HfO$_2$, tetragonal, S.G. P42/nmc, cation sites 6.25% Ba and 12.5% Ta, relaxed lattice parameters and positions (zero stress), one Hf$_{26}$Ta$_4$Ba$_2$O$_{64}$ SQS, no configurational averaging by DFT-PBEsol (remark: the same calculation in r2SCAN+rVV10 missed its lab check; the tetragonal cell is distorted, and is tetragonal only on average) → mean static relative permittivity at constant strain 33.6, lowest principal static κ at fixed strain 26.5, intermediate principal value of the clamped static dielectric tensor 36.0, highest principal static relative permittivity at constant strain 38.4
P42/nmc tetragonal HfO$_2$, Lu on 6.25% of cation sites, compensating O vacancies on 1.56% of O sites, epitaxial constraint: polar phase (001), biaxial strain -2%, orientation of lowest energy for this phase, 1 SQS, Hf$_{30}$Lu$_2$O$_{63}$ by DFT-r2SCAN (remark: the same calculation in r2SCAN+rVV10 missed its lab check) → mean static relative permittivity at constant strain 45.2, out-of-plane static permittivity at fixed strain, fourfold axis in plane 61.2, lowest principal static κ at fixed strain 19.2, intermediate principal value of the clamped static dielectric tensor 47.0, highest principal static relative permittivity at constant strain 69.5
(Ga, Ta) co-doped BaZrO$_3$ perovskite (1 Ga and 1 Ta on Zr sites per 8 f.u.), most stable ordering found, relaxed to zero stress, space group P4/m, pc axes ordered a ≤ b ≤ c, single domain at 0 K, clamped lattice by DFT (LDA) (remark: the same calculation in r2SCAN+rVV10 missed its lab check) → average static permittivity ⟨ε$_s$⟩ 46.6, a-axis static dielectric constant 46.6, zero-frequency dielectric constant for E ∥ b 46.6, static dielectric constant along c 46.4
perovskite-phase SrZrO$_3$ with 1 gallium substituted for zirconium and 1 hydrogen interstitial for every 8 formula units, most favorable arrangement found, cell and ions relaxed, space group P1, pseudo-cubic axes with a ≤ b ≤ c, monodomain fixed-strain response at 0 K by DFT (LDA) (remark: the same calculation in r2SCAN+rVV10 missed its lab check; the cell is polar, so this may be a frozen ferroelectric's response) → average static permittivity ⟨ε$_s$⟩ 31.1, a-axis static dielectric constant 28.7, zero-frequency dielectric constant for E ∥ b 29.7, static dielectric constant along c 34.9
Mg,Nb-codoped polar orthorhombic HfO$_2$ (Pca2₁) with 6.25% Mg and 12.5% Nb on the cation sites, relaxed lattice parameters and positions (zero stress), one Hf$_{26}$Nb$_4$Mg$_2$O$_{64}$ SQS, no configurational averaging by DFT-HSE06 → mean static relative permittivity at constant strain 23.6, static k value along the long a-axis at fixed strain 20.3, κ along b (static, fixed strain) 25.3, static dielectric constant along the polar c axis at fixed strain 25.0
Ruddlesden-Popper Ba4Hf3O10, (001) film at -2% biaxial strain, space group Cmce, the ideal Ruddlesden-Popper cell's axes a ≤ b, single domain at 0 K and fixed strain by DFT-PBEsol (remark: not checked against measurements) → average static permittivity ⟨ε$_s$⟩ 29.5, static ε$_r$ perpendicular to the film surface 28.6, a-axis static dielectric constant 29.9, zero-frequency dielectric constant for E ∥ b 29.9, static dielectric constant along c 28.6
Si,Ti-codoped polar orthorhombic ZrO$_2$ (Pca2₁) with 3.12% Si and 3.12% Ti on the cation sites, relaxed lattice parameters and positions (zero stress), one Zr$_{30}$SiTiO$_{64}$ SQS, no configurational averaging by DFT (LDA) (remark: the polar phase is strongly distorted; linear only in small fields) → mean static relative permittivity at constant strain 42.7, static k value along the long a-axis at fixed strain 20.9, κ along b (static, fixed strain) 33.8, static dielectric constant along the polar c axis at fixed strain 73.5
P21/c HfO$_2$ with 6.25% of the cations replaced by Mg, charge-balanced by O vacancies at 3.12% site concentration, epitaxial constraint: polar phase (001), biaxial strain -2%, orientation of lowest energy for this phase, 1 SQS, Hf$_{30}$Mg$_2$O$_{62}$ by DFT (LDA) (remark: not checked against measurements) → mean static relative permittivity at constant strain 16.0, clamped out-of-plane static dielectric constant with the long axis normal to the film and the 2-fold axis in-plane 14.3, average ion-clamped dielectric constant ε$_∞$ 4.87, lowest principal static κ at fixed strain 14.1, intermediate principal value of the clamped static dielectric tensor 16.8, highest principal static relative permittivity at constant strain 17.1
HfO$_2$:Sc,W (12.5 and 6.25 cat%, respectively) in the monoclinic P21/c phase, relaxed lattice parameters and positions (zero stress), one Hf$_{26}$Sc$_4$W$_2$O$_{64}$ SQS, no configurational averaging by DFT-r2SCAN → mean static relative permittivity at constant strain 18.9, lowest principal static κ at fixed strain 15.3, intermediate principal value of the clamped static dielectric tensor 19.6, highest principal static relative permittivity at constant strain 21.8
anatase TiO2 with 1 Er for Ti and 1 F for O in 16 formula units, lowest arrangement found, stress-free, space group Pmm2, the ideal anatase cell's axes a ≤ b, single domain at 0 K and fixed strain by DFT (LDA) (remark: the same calculation in r2SCAN+rVV10 missed its lab check; a very soft mode makes the permittivity uncertain along one axis; functionals disagree over twofold along one direction; functionals disagree on whether it's polar; the cell is polar, so this may be a frozen ferroelectric's response) → average static permittivity ⟨ε$_s$⟩ 121, a-axis static dielectric constant 49.2, zero-frequency dielectric constant for E ∥ b 287, static dielectric constant along c 25.2
ZrO$_2$:Ga,V (9.38 and 9.38 cat%, respectively) in the monoclinic P21/c phase, relaxed lattice parameters and positions (zero stress), one Zr$_{26}$Ga$_3$V$_3$O$_{64}$ SQS, no configurational averaging by DFT-PBEsol → mean static relative permittivity at constant strain 23.2, lowest principal static κ at fixed strain 18.1, intermediate principal value of the clamped static dielectric tensor 24.5, highest principal static relative permittivity at constant strain 27.0
monoclinic (P21/c) ZrO2 with Al on 3.12% of the cation sites and V on 3.12% of the cation sites, stress-free, one quasi-random Zr30AlVO64 cell by DFT (LDA) → mean static relative permittivity at constant strain 23.1, lowest principal static κ at fixed strain 16.7, intermediate principal value of the clamped static dielectric tensor 22.3, highest principal static relative permittivity at constant strain 30.3
anatase TiO2 with 1 Sc for Ti and 1 Sb for Ti in 16 formula units, lowest arrangement found, stress-free, space group Pm, the ideal anatase cell's axes a ≤ b, single domain at 0 K and fixed strain by DFT (LDA) (remark: the same calculation in r2SCAN+rVV10 missed its lab check) → average static permittivity ⟨ε$_s$⟩ 42.6, a-axis static dielectric constant 55.4, zero-frequency dielectric constant for E ∥ b 48.5, static dielectric constant along c 24.0
tetragonal (P42/nmc) HfO2 with Sr on 3.12% of the cation sites and Ta on 6.25% of the cation sites, stress-free, one quasi-random Hf29Ta2SrO64 cell by DFT-HSE06 (remark: the same calculation in r2SCAN+rVV10 missed its lab check; the tetragonal cell is distorted, and is tetragonal only on average) → mean static relative permittivity at constant strain 28.4, lowest principal static κ at fixed strain 22.8, intermediate principal value of the clamped static dielectric tensor 29.8, highest principal static relative permittivity at constant strain 32.6
cell of 16 CaO formula units in the NaCl structure with 8 Zn substituting for Ca, single stress-free SQS, space group P1, pseudocubic axes a ≤ b ≤ c, single-domain response at 0 K and constant strain by r2SCAN+rVV10 with PBEsol's Born charges and ε∞ (remark: this method missed its lab check) → average static permittivity ⟨ε$_s$⟩ 25.9, a-axis static dielectric constant 33.2, zero-frequency dielectric constant for E ∥ b 22.8, static dielectric constant along c 21.7
P21/c monoclinic HfO$_2$ with cation-site Y (3.12%) and anion-site F (1.56%), relaxed lattice parameters and positions (zero stress), one Hf$_{31}$YO$_{63}$F SQS, no configurational averaging by r2SCAN+rVV10 → mean static relative permittivity at constant strain 17.1, lowest principal static κ at fixed strain 14.1, intermediate principal value of the clamped static dielectric tensor 17.9, highest principal static relative permittivity at constant strain 19.4